Calculated properties

According to TASK, B on C's site with added H near the interface of SiO2 on the polar faces of 4H-SiC (3.8 Å into the 4H-SiC from interface 1, the Si face, (0001), of 4H-SiC against SiO2) (remark: one site in one model; shallow levels aren't counted; the passivant doesn't stay bonded at the defect) has a thermodynamically stable charge state with E<sub>F</sub> at the 4H-SiC valence band maximum of 0.00 e and a stable charge state for E<sub>F</sub> at the 4H-SiC conduction band minimum of -2 e.